First-principles data

Q: What does B2GP-PLYP-D3(BJ)//ωB97X-D3(BJ) give for the gas-phase DEA reaction VCl2 + e⁻ → VCl + Cl⁻ (remark: not checked against measurements)?
A: The reaction threshold energy from thermochemistry at 0 K is 1.28 eV.

Task: estimate the ωB97M-V//ωB97X-D3(BJ) result for the gas-phase DEA reaction TaH2F + e⁻ → TaH2 + F⁻ (remark: not checked against measurements; a ground state's spin is unsure).
Answer: reaction threshold energy from thermochemistry at 0 K 3.56 eV